[r2SCAN+SOC] CaMgAu2 [P4/mmm], (110) surface, 9.7 Å film (remark: doubtful): electronic density of states near the Fermi level (within about 0.2 eV) = 0.378 states/eV per atom
[rev-vdW-DF2] orthorhombic Ta2Mo4B3C [Amm2, #38] (remark: doubtful: it includes the strain energy of another functional's geometry): formation enthalpy = -0.28 eV/atom
[PBEsol] cubic Ba2CdPoO6 [Fm-3m, #225], Cl_O, sublattice concentration 1/24 (remark: doubtful): substitution energy E_sub = 1.20 eV
[B3PW91] monoclinic CaAl2O4 [P21/m, #11], P_O (site 2 of 4), doped with 3.12% phosphorus: theoretical ε(lowest unoccupied) − ε(highest occupied) = 2.474 eV, total magnetic moment per cell = 1 Bohr magnetons, maximum site-projected spin moment = 0.351 Bohr magnetons
[r2SCAN] cubic Ca2Ta2O7 [Fd-3m, #227], Pt_Ta, sublattice concentration 1/8: unit cell dimension a = 10.41 angstrom, average distance from the dopant site to its 6 nearest neighbors = 1.987 angstrom, per-atom volume change ΔV/V_0 = -0.729 %
[MACE-MPA-0 (machine-learned potential)] trigonal CoPtNi2Si5 [P3m1, #156]: lowest zone-center optical phonon frequency (negative if imaginary) = 57.57 1/cm
[GFN1-xTB (tight binding)] monoclinic SnGeSi4N8 [Pm, #6]: electron band mass = 0.99 m₀
[PBEsol+DMFT] tetragonal ScMn2Ga4 [I4/mmm, #139], La_Sc, sublattice concentration 1/4: max. long-lived d moment (PM state) = 2.224 Bohr magnetons, largest equal-time local magnetic moment of any d shell = 2.821 Bohr magnetons
[r2SCAN] CaRhSi [P4/nmm], (100) surface, 6.1 Å film (remark: doubtful): electronic density of states near the Fermi level (within about 0.2 eV) = 0.647 states/eV per atom
[PBEsol] hexagonal PdWP2 [P63/mmc, #194], S_P, sublattice concentration 1/16: electronic density of states near the Fermi level (within about 0.4 eV) = 0.290 states/eV per atom
[TM] rhombohedral BaZrP2 [R-3m, #166], V_Ba^0, 28-atom supercell: electronic density of states near the Fermi level (within about 0.4 eV) = 0.359 states/eV per atom
[r2SCAN] tetragonal Co6Pd [I4/mmm, #139]: atomic volume = 11.5 Å³/atom
[HISS] tetragonal SrPd2InSi(100) surface [P4/nmm, #129], slab thickness = 8.7 Å: theoretical energy gap = 0.00 eV
[HSE06] monoclinic ordered Sn0.2Ge0.4Si0.4(110) surface [C2/m, #12], H-terminated 8.0 Å slab: ionization energy = 5.15 eV
[HSE06] hexagonal Ca2Zn2SiGe [P-6m2, #187] (remark: doubtful: it includes the strain energy of another functional's geometry): formation enthalpy = -0.51 eV/atom
[TM] orthorhombic BaRu2Sb2 [Fmmm, #69]: electronic density of states near the Fermi level (within about 0.4 eV) = 0.457 states/eV per atom
[r2SCAN+D3(BJ)] tetragonal CaGa3Al [I4mm, #107], Cd_Al, sublattice concentration 1/9: substitution energy E_sub = 0.17 eV
[r2SCAN] tetragonal Pt2Ni(001) surface [I41/amd, #141], slab thickness = 11.4 Å: ⟨d_NN⟩ = 2.649 angstrom, slab thickness d between the centres of the outermost atoms = 9.656 angstrom, minimum nearest-neighbour distance = 2.618 angstrom
[r2SCAN] cubic Fe(001) surface [Fm-3m, #225], slab thickness = 10.2 Å (remark: doubtful): total magnetic moment per atom = 2.71 μB per atom
[PET-OMAD-S (machine-learned potential)] tetragonal ZnTa2O6 [P42/mnm, #136], Zr_Ta, sublattice concentration 1/8: substitution energy E_sub = 0.40 eV
[PET-OMat-S (machine-learned potential)] tetragonal SnGeSi4 [I-4m2, #119]: lowest zone-center optical phonon frequency (negative if imaginary) = 80.86 1/cm
[r2SCAN] tetragonal SrWO4 [I41/amd, #141]: formation enthalpy = -2.84 eV/atom [measured: SrWO4 (I41/a): formation enthalpy = -1635 kJ/mol, or -2.8243 eV/atom (298 K)]
[r2SCAN] monoclinic Y2Ge2O7 [C2/m, #12]: formation enthalpy = -2.88 eV/atom
[SevenNet-l3i5 (machine-learned potential)] tetragonal Ir4Co [I4/m, #87]: lowest zone-center optical phonon frequency (negative if imaginary) = 98.53 1/cm
[r2SCAN] orthorhombic NaBaTa2O6 [Cmmm, #65]: unit cell dimension a = 8.037 angstrom, b-axis length = 8.037 angstrom, lattice constant c = 4.033 angstrom
[PBEsol] rhombohedral BaCaCuAl [R3m, #160], V_Cu^0, 28-atom supercell, elemental reference states: defect formation energy = 0.93 eV
[PBEsol] YNiSn [P31m], As substituting for Sn, 1 in 9: electronic density of states near the Fermi level (within about 0.4 eV) = 0.421 states/eV per atom
[HISS] monoclinic ordered Ge0.5Si6.5C [Cm, #8], V_Si^0 (site 4 of 10), 32-atom supercell (remark: doubtful: a label or description may not fit the structure that was computed): electronic density of states near the Fermi level (within about 0.4 eV) = 0.081 states/eV per atom
[PBEsol+DMFT] rhombohedral KTlInTiCl6 [R3, #146]: max. long-lived d moment (PM state) = 0.995 Bohr magnetons, largest equal-time local magnetic moment of any d shell = 1.400 Bohr magnetons
[PET-MAD-S 1.6 (machine-learned potential)] monoclinic Ca3Pt6PdB2 [C2/m, #12], Cu_Pt, sublattice concentration 1/18: substitution energy E_sub = 1.18 eV
[PBEsol] LaPd4Ag2 [I4/mmm], Au substituting for Ag, 1 in 8: electronic density of states near the Fermi level (within about 0.4 eV) = 0.402 states/eV per atom
[PBEsol] tetragonal CaCu2GeS4 [I-42m, #121], P_S, sublattice concentration 1/16: substitution energy E_sub = 1.54 eV